DFT results

[HSE06-D3(BJ)] β-Si₃N₄(10-10) with NH₂ and NH coverages of 4.5 and 4.5 nm⁻², band of the N-H stretch of NH bonded to two Si (6 modes per cell), 1.3 nm² surface cell (remark: not checked against measurements): infrared intensity (per cell, field normal to the surface) = 28 km/mol
[PBEsol] (2×1)-reconstructed Ge(100) surface with each dimer atom capped by a single H, band of the Ge-H stretch of GeH bonded to three Ge (2 modes per cell) at the reacting site after the step Ge-H* + MoO2Cl2 → Ge-MoO2Cl* + HCl, 1.3 nm² surface cell (remark: not checked against measurements; the product may have lower forms): infrared intensity (per cell, field normal to the surface) = 18 km/mol
[PBEsol] (2×1)-reconstructed Si(100) surface with each dimer atom capped by a single H, band of the scissor of CH2 bonded to C and Si (one mode per cell) at the reacting site after the step Si-H* + Si(nPr)(OMe)3 → Si-Si(nPr)(OMe)2* + MeOH, 1.2 nm² surface cell (remark: not checked against measurements; the product may have lower forms; rough, from few k-points): infrared intensity (per cell, summed over both in-plane directions) = 3.3 km/mol
[PBEsol] hydroxylated α-Al2O3(0001), with 15.3 bridging OH per nm², band of the Hf-O stretch of O bonded to C and Hf (mixed with the motion of the slab's own bonds; one mode per cell) at the reacting site after the step O-H* + Hf(OMe)4 → O-Hf(OMe)3* + MeOH, 1.4 nm² cell (remark: not checked against measurements; the product may have lower forms; less sure, as it couples to atoms that were held; rough, from few k-points): infrared intensity (per cell, summed over both in-plane directions) = 170 km/mol
[rev-vdW-DF2] OH-terminated amorphous SiO₂ (4.1 OH nm⁻²), band of the antisymmetric C-H stretch of CH3 bonded to Si (4 modes per cell) at the reacting site after the step O-H* + SiMe3(NMe2) → O-SiMe2(NMe2)* + CH4, 1.5 nm² surface cell (remark: not checked against measurements; one small patch, and a learned potential made the glass; the product may have lower forms): infrared intensity (per cell, field normal to the surface) = 3.9 km/mol
[PBEsol] hydroxyl-covered monoclinic HfO₂(001) with 7.6 bridged OH groups per nm², band of the O-H stretch of OH bonded to two Hf (4 modes per cell) at the reacting site before the step O-H* + HfCl4 → O-HfCl3* + HCl, 1.1 nm² surface cell (remark: not checked against measurements): infrared intensity (per cell, field normal to the surface) = 42 km/mol
[r2SCAN+rVV10] hydroxylated β-Ga2O3(010), with 5.8 terminal OH and 5.8 bridging OH per nm², band of the Ga-O stretch of OH bonded to Ga (mixed with the antisymmetric Ga-O stretch of OH bonded to two Ga; the 2nd highest in wavenumber of 3 such; 2 modes per cell), 1.4 nm² cell (remark: not checked against measurements; noisy force constants; less sure, as it couples to atoms that were held): infrared intensity (per cell, field normal to the surface) = 46 km/mol
[r2SCAN+rVV10] bare (0001)-oriented Ru, band of the bend of CH bonded to two C and Ru (mixed with the C-C stretch of CH bonded to two C and Ru; the highest in wavenumber of 7 such; one mode per cell) at the reacting site after the step aniline → NHPh* + H* (aniline dissociates at a bond to H), 1.0 nm² surface cell (remark: not checked against measurements; the product may have lower forms): infrared intensity (per cell, field normal to the surface) = 0.6 km/mol